First-principles data

r²SCAN gives Al<sub>7</sub>KSi<sub>2</sub>F<sub>30</sub> [P-3] a magnetic moment per atom of 0.00 μ_B/atom.

r²SCAN predicts that Rh<sub>6</sub>Co<sub>2</sub>Mn [P-31m] has a magnetic moment per atom of 0.20 μ_B/atom.

r²SCAN predicts that BiCoWTa [Cmcm] has a magnetic moment per atom of 0.00 μ_B/atom.

r²SCAN predicts that ordered Sr<sub>0.8</sub>Ca<sub>0.2</sub>O [C2/m] has a magnetic moment per atom of 0.00 μ_B/atom.

r²SCAN predicts that NbBi [I-4] has a magnetic moment per atom of 0.00 μ_B/atom.

r²SCAN predicts that B<sub>4</sub>As<sub>2</sub>O<sub>9</sub> [P3] has a magnetic moment per atom of 0.00 μ_B/atom.

r²SCAN predicts that HfYSb [I4/mmm] (remark: the magnetic order is undecided) has a magnetic moment per atom of 0.08 μ_B/atom.

HSE gives Be<sub>2</sub>Sr<sub>2</sub>O<sub>3</sub>Te [P-6] a magnetic moment per atom of 0.00 μ_B/atom.

r²SCAN predicts that Na3Ca2SbO6 [Fddd] has a magnetic moment per atom of 0.00 μ_B/atom.

r2SCAN+rVV10 predicts that Bi<sub>16</sub>TcBa<sub>39</sub>O<sub>16</sub> [Fmm2] has a magnetic moment per atom of 0.00 μ_B/atom.

r²SCAN gives Cs2K [P42/mnm] a magnetic moment per atom of 0.00 μ_B/atom.

HSE predicts that HfPd<sub>2</sub>Ba<sub>4</sub>O<sub>8</sub> [Cmmm] has a magnetic moment per atom of 0.00 μ_B/atom.

r2SCAN+U+rVV10 predicts that MnSi<sub>2</sub>O<sub>6</sub> [P-1] has a magnetic moment per atom of 0.00 μ_B/atom.

r2SCAN+rVV10 gives Al<sub>2</sub>Si<sub>9</sub>C<sub>9</sub>O<sub>4</sub> [P3m1] a magnetic moment per atom of 0.00 μ_B/atom.

DFT-LDA gives ZnHfSi [I4/mmm] a magnetic moment per atom of 0.00 μ_B/atom.

r²SCAN predicts that GaFe<sub>9</sub>Ge<sub>2</sub> [P4/mmm] has a magnetic moment per atom of 1.89 μ_B/atom.

r²SCAN gives Pb3SnO5 [Pmc21] a magnetic moment per atom of 0.00 μ_B/atom.

r²SCAN predicts that HfBaS<sub>3</sub> [Pnma] has a magnetic moment per atom of 0.00 μ_B/atom.

r²SCAN gives Hf2GaAl [C2/m] a magnetic moment per atom of 0.00 μ_B/atom.

r²SCAN gives UCoGa5 [P4/mmm] a magnetic moment per atom of 0.00 μ_B/atom.

r2SCAN+rVV10 gives NH4C4H4(CH2O2N) [P-1] a magnetic moment per atom of 0.00 μ_B/atom.

optB86b-vdW predicts that LaBiOSe2 [P4/nmm] has a magnetic moment per atom of 0.00 μ_B/atom.

r2SCAN+U gives Co<sub>2</sub>Y<sub>2</sub>CaSi<sub>3</sub>O<sub>12</sub> [I4<sub>1</sub>/acd] (remark: the magnetic order is undecided) a magnetic moment per atom of 0.00 μ_B/atom.

r²SCAN gives In<sub>2</sub>Zn<sub>15</sub>O<sub>18</sub> [Amm2] a magnetic moment per atom of 0.00 μ_B/atom.